Computed values

triclinic Au3Sb2Te2 (P-1, triclinic) by r²SCAN+rVV10 => field gradient Vzz (Sb) 14.3 ×10²¹ V/m², field gradient's asymmetry (Sb) 0.66, quadrupole coupling size (Sb) 187 MHz, highest NQR line (Sb) 52.4 MHz, field gradient Vzz (Te) 30.6 ×10²¹ V/m², field gradient's asymmetry (Te) 0.07